Computed values

With rev-vdW-DF2, we obtain for the band of the bend of OH bonded to Si (mixed with the Si-O stretch of OH bonded to Si; motion of the slab's own bonds; the lower in wavenumber of 2 such; one mode per cell) at the reacting site before the step O-SiMe3* + Sn(NMe2)4 → O-Sn(NMe2)3* + SiMe3(NMe2) (earlier: SiMe3(NMe2) binds at O-H and loses NMe2 as HNMe2) on hydroxylated α-cristobalite SiO₂(101) (single silanols, 4.9 OH/nm²) (cell area 1.6 nm²) (remark: such values missed their lab check in r2SCAN+rVV10) a harmonic wavenumber of 865 cm-1.
Calculations on the C_N-B_Al complex in 2H-AlN (charge +2, Cs symmetry, local vibrational mode: the 2nd highest of 2) with r²SCAN yield a harmonic wavenumber of 995 cm-1 and a harmonic wavenumber (¹⁰B in place of ¹¹B at the defect's B) of 1023 cm-1.
Calculations on the band of the rock of CH3 bonded to C (the 2nd highest in wavenumber of 5 such; 2 modes per cell) at the reacting site after the step SiH3(NiPr2) → SiH3* + NiPr2* on bare Ru(0001) surface (cell area 1.0 nm²) with GGA-PBEsol (remark: such values missed their lab check in r2SCAN+rVV10; the product may have lower forms) yield a harmonic wavenumber (intensity-weighted mean) of 1089 cm-1.
Calculations on the band of the C-H stretch of CH3 bonded to Si (the lower in wavenumber of 2 such; one mode per cell) at the reacting site after the step SiMe3(NMe2) → SiMe3* + NMe2* on clean β-Si₃N₄(0001) slab (cell area 1.5 nm²) with rev-vdW-DF2 (remark: such values missed their lab check in r2SCAN+rVV10; the product may have lower forms) yield a harmonic wavenumber of 2910 cm-1.
With r2SCAN+rVV10, we obtain for the band of the O-H stretch of weakly hydrogen-bonded OH bonded to two Zn (the lower in wavenumber of 2 such; one mode per cell) at the reacting site before the step O-MoO2Cl* + H2O → O-MoO2(OH)* + HCl (earlier: MoO2Cl2 binds at O-H and loses Cl as HCl) on a-InGaZnO₄ terminated by OH at an areal density of 6.9 nm⁻² (cell area 1.2 nm²) (remark: such values missed their lab check in r2SCAN+rVV10; one small patch, and a learned potential made the glass) a harmonic wavenumber of 3688 cm-1 and a harmonic wavenumber with D in place of H of 2684 cm-1.
Calculations on the band of the rock of NH2 bonded to Si (3 modes per cell) at the reacting site after the step N-H* + MoO2Cl2 → N-MoO2Cl* + HCl on 2×1-reconstructed (100) face of silicon with each row consisting of identically oriented NH₂–Si–Si–H dimers (cell area 1.2 nm²) with rev-vdW-DF2 (remark: the product may have lower forms) yield a harmonic wavenumber (intensity-weighted mean) of 831 cm-1.
With RPBE, we obtain for the P_S-C_S complex in 2H-MoS₂ (2H polytype, at the measured lattice, charge -1, C3v symmetry, local vibrational mode: the highest of 2, 2-fold degenerate) a harmonic wavenumber of 692 cm-1.
With GGA-PBEsol, we obtain for the band of the antisymmetric Si-F stretch of F bonded to Mo and Si (one mode per cell) at the reacting site before the step F* + SiF3* → SiF4 (earlier: SiF4 dissociates at its bond to F) on bare Mo(110) surface (cell area 1.1 nm²) (remark: such values missed their lab check in r2SCAN+rVV10) a harmonic wavenumber of 677 cm-1.
Calculations on the Nᵢ-B_Ga complex in hexagonal GaN (charge +2, Cs symmetry, local vibrational mode: the 2nd highest of 11) with RPBE at r2SCAN's lattice yield a harmonic wavenumber of 1135 cm-1.
Calculations on the band of the rock of CH3 bonded to Si (the higher in wavenumber of 2 such; 3 modes per cell) at the reacting site after the step O-H* + SiMe3(NMe2) → O-SiMe3* + HNMe2 on hydroxylated m-HfO₂(1̄11) with 2.3 terminal and 2.3 bridging OH groups per nm² (cell area 1.3 nm²) with r2SCAN+rVV10 (remark: such values missed their lab check in r2SCAN+rVV10; the product may have lower forms) yield a harmonic wavenumber (intensity-weighted mean) of 846 cm-1 and a harmonic wavenumber with D in place of H of 735 cm-1.
Calculations on the C_P-C_P complex in ZB InP (charge +2, Cs symmetry, local vibrational mode: the 3rd highest of 5, in a phonon gap) with r²SCAN (remark: its lab check passed, but had no case like this; less sure, as it changed much with one k-point) yield a harmonic wavenumber of 219 cm-1 and a harmonic wavenumber (¹³C in place of ¹²C at both of the defect's C) of 211 cm-1.
With r²SCAN, we obtain for the Oᵢ-Al_Si complex in 4H-SiC (4H polytype, charge +1, Cs symmetry, local vibrational mode: the 3rd highest of 4, mainly a stretch of Si-O, in a phonon gap) (remark: its lab check passed, but had no case like this) a harmonic wavenumber of 686 cm-1, a harmonic wavenumber (¹⁸O in place of ¹⁶O at the defect's O) of 680 cm-1 and a harmonic wavenumber (¹³C in place of ¹²C at a C 1.97 Å from the defect's Al) of 681 cm-1.
With r²SCAN, we obtain for the Oᵢ-Hf_Al complex in alpha-Al₂O₃ (space group R3̄c) (charge -1, C1 symmetry, local vibrational mode: the highest of 3) (remark: its lab check passed, but had no case like this) a harmonic wavenumber of 996 cm-1, a harmonic wavenumber (80-site cell, one k-point) of 998 cm-1 and a harmonic wavenumber (¹⁸O in place of ¹⁶O at the defect's O) of 979 cm-1.
Calculations on the band of the Ge-N stretch of N bonded to two C and Ge (mixed with the skeletal bend at N bonded to two C and Ge; the higher in wavenumber of 2 such; one mode per cell) at the reacting site after the step Ge-H* + Hf(NEtMe)4 → Ge-NEtMe* + HfH(NEtMe)3 on H/Ge(100)-(2×1) at 1 ML coverage (one H on each dimerized Ge) (cell area 1.3 nm²) with rev-vdW-DF2 (remark: the product may have lower forms) yield a harmonic wavenumber of 591 cm-1.
Calculations on the Znᵢ-N_O complex in wurtzite ZnO (charge +1, C1 symmetry, local vibrational mode: the 3rd highest of 3 found about its light atoms, mostly of atoms other than the defect's N, in a phonon gap) with RPBE at r2SCAN's lattice (remark: its lab check passed, but had no case like this) yield a harmonic wavenumber of 283 cm-1.
Calculations on the band of the C-H stretch of CH bonded to two C and Ru (the lower in wavenumber of 2 such; one mode per cell) at the reacting site after the step Ru(EtCp)2 → C14H17Ru* + H* (Ru(EtCp)2 dissociates at a C-H bond of an ethyl's CH3) on bare Ir(111) surface (cell area 1.0 nm²) with GGA-PBEsol (remark: such values missed their lab check in r2SCAN+rVV10; the product may have lower forms) yield a harmonic wavenumber of 3057 cm-1.